First-principles data

intermetallic LiMgIn₂ in No. 139 was studied in PBEsol, where its volume per atom equals 21 A^3/atom.